{"formula": "TiWSi", "sg": "P4/nmm", "case": "on the lattice of TiVSi", "xc": "HSE", "electronic density of states near the Fermi level (within about 0.2 eV) [states/eV per atom]": 0.420}